First-principles data

| crystal | space group | case | functional | remark | relaxation energy (charge 0, from the geometry of charge -1) [eV] | relaxation energy (charge -1, from the geometry of charge 0) [eV] |
|---|---|---|---|---|---|---|
| monoclinic HfO2 | P21/c | Be_{Hf} center, net spin 0 μB at charge 0 and 1 μB at charge -1, in a metastable form at charge -1 | HISS | it has rearranged away from the named sites; the same atoms are lower as another defect; a lower electronic state was found; one charge is never the lowest (negative U); such values missed their lab check | 3.83 | 4.42 |